| compound | space group | case | method | remark | result |
|---|---|---|---|---|---|
| α-aluminum oxide | R-3c | pair made of a missing oxygen atom and magnesium at the aluminum position (v_O–Mg_Al), charge 0, spin 1/2, about C1 symmetry, nucleus: O with 4 Al at 1.87 to 1.98 Å, 3.26 Å from the atom with the most spin | HSE06 | - | ¹⁷O isotropic hyperfine coupling constant -31.0 MHz; A_dip(¹⁷O) (A∥ = A_iso + 2A_dip) -5.51 MHz; nuclear quadrupole coupling constant of ¹⁷O 2.54 MHz; η 0.37; Voronoi spin population of the atom 0.046 electrons; s-projected spin magnetization within the atom's PAW sphere 0.004 electrons |
| monoclinic HfO2 | P21/c | Ni on Hf's site, charge -2, spin 1, about C1 symmetry, nucleus: O with 3 Hf at 2.08 to 2.20 Å and 1 Ni at 2.30 Å, 2.3 Å from the atom with the most spin | PBEsol on HSE06 geometries | - | ¹⁷O isotropic hyperfine coupling constant -11.0 MHz; A_dip(¹⁷O) (A∥ = A_iso + 2A_dip) -3.77 MHz; nuclear quadrupole coupling constant of ¹⁷O 0.51 MHz; Voronoi spin population of the atom 0.040 electrons |
| alpha-quartz silicon dioxide | P3221 | pair made of the hydrogen interstitial and nitrogen at the oxygen position (H_i–N_O), charge +1, spin 1/2, about C1 symmetry, nucleus: O with 2 Si at 1.59 to 1.63 Å, 2.64 Å from the atom with the most spin | PBEsol on HSE06 geometries | - | ¹⁷O isotropic hyperfine coupling constant -7.40 MHz; A_dip(¹⁷O) (A∥ = A_iso + 2A_dip) -9.72 MHz; nuclear quadrupole coupling constant of ¹⁷O -4.50 MHz; Voronoi spin population of the atom 0.058 electrons |
| ordered Hf0.5Zr0.5O2 | Pc | pair made of the hydrogen interstitial and fluorine at the oxygen position (H_i–F_O), polar orthorhombic phase, Hf and Zr in alternate (001) planes, charge -1, spin 1/2, on the O site with 1 Hf and 2 Zr at a mean 2.11 Å, about C1 symmetry, nucleus: O with 2 Zr at 2.06 to 2.17 Å and 1 Hf at 2.11 Å, 3.71 Å from the atom with the most spin | r2SCAN on HSE06 geometries | this charge is never the stable one; in a test radical the isotropic part was over 25% off the all-electron value | ¹⁷O isotropic hyperfine coupling constant -5.30 MHz; A_dip(¹⁷O) (A∥ = A_iso + 2A_dip) -3.37 MHz |
| zinc(II) oxide (ZnO) | - | zinc–oxygen divacancy (v_Zn–v_O), charge +2, spin 1, about Cs symmetry, nucleus: O with 3 Zn at 1.90 to 1.91 Å, 3.38 Å from the atom with the most spin | r2SCAN on HSE06 geometries | in a test radical the isotropic part was over 25% off the all-electron value | ¹⁷O isotropic hyperfine coupling constant -11.7 MHz; A_dip(¹⁷O) (A∥ = A_iso + 2A_dip) -9.63 MHz |
| IGZO (InGaZnO4) | P2/m | zinc–oxygen divacancy (v_Zn–v_O), Ga and Zn ordered in rows, charge +1, spin 1/2, on the O site with 2 Ga and 2 Zn at a mean 1.99 Å, about C1 symmetry, nucleus: O with 1 Zn at 2.03 Å and 3 In at 2.13 to 2.17 Å, 2.73 Å from the atom with the most spin | DD-PBE0 on HSE06 geometries | - | ¹⁷O isotropic hyperfine coupling constant -4.39 MHz; A_dip(¹⁷O) (A∥ = A_iso + 2A_dip) -11.8 MHz; nuclear quadrupole coupling constant of ¹⁷O -1.18 MHz; Voronoi spin population of the atom 0.064 electrons |
| m-zirconium dioxide | - | pair made of the hydrogen interstitial and carbon at the oxygen position (H_i–C_O), charge 0, spin 1/2, on the O site with 3 Zr at a mean 2.09 Å, about C1 symmetry, nucleus: O with 4 Zr at 2.17 to 2.31 Å, 2.91 Å from the atom with the most spin | r2SCAN on HSE06 geometries | this charge is never the stable one; in a test radical the isotropic part was over 25% off the all-electron value | ¹⁷O isotropic hyperfine coupling constant -11.0 MHz; A_dip(¹⁷O) (A∥ = A_iso + 2A_dip) -3.47 MHz |